Simulation summary

crystal  symmetry  case  theory  remark  result
AgInSn(110) surface  F4̄3m, cubic  d_slab = 7.0 Å  DFT (PBEsol)  -  γ_surf 0.66 J m⁻²
Ca₅MgTe₅S  Cm, monoclinic  -  DFT (PBEsol)  -  cell volume per atom 28.9 Å³ per atom
Pt₂CuAl  P4/mmm, tetragonal  germanium incorporated on the platinum sublattice, 1/16 substitution  r2SCAN+SOC  -  electronic density of states near the Fermi level (within about 0.4 eV) 0.276 states/eV per atom
SbTeBr  P3m1, trigonal  sheet, layer number N = 1  LAK  -  hole effective mass (harmonic mean over directions) 0.751 m_e
ordered Ni₃In₀.₅Al₀.₂₅Ga₀.₂₅  I4/mmm, tetragonal  -  DFT (PBEsol)  -  calculated energy band gap 0.00 eV
ZrCuGeAs(100) surface  P4/nmm, tetragonal  d_slab = 3.7 Å  r2SCAN+SOC  doubtful  electron work function 4.70 eV
ZrRuIrAl  F-43m  -  DFT (PBEsol)  -  lowest optical-branch frequency at the BZ center (negative for an imaginary mode) 189.2 cm^-1
Ti₂V₆C₄As₃P  Cm, monoclinic  -  r2SCAN meta-GGA  -  calculated energy band gap 0.00 eV
antiperovskite tetramanganese nitride  Pm3̄m, cubic  silver incorporated on the manganese sublattice (12-fold site), 1/32 substitution  DFT (PBEsol)  doubtful  electronic density of states near the Fermi level (within about 0.4 eV) 0.960 states/eV per atom; largest single-site spin moment (m_max) 3.205 Bohr magnetons
YGa₃Al₂(101̄0) surface  P3̄m1, trigonal  d_slab = 11.7 Å  HSE06 hybrid DFT  -  electronic density of states near the Fermi level (within about 0.2 eV) 0.325 states/eV per atom
Cd5Hg3Se4Te4  Pm  As substituting for Te (site 1 of 4), 1 in 8  vdW-DF-C09  -  calculated highest occupied to lowest unoccupied eigenvalue gap 0.000 eV
Cs₃Au₂I  C2/c, monoclinic  -  PBE0  -  calculated energy band gap 4.05 eV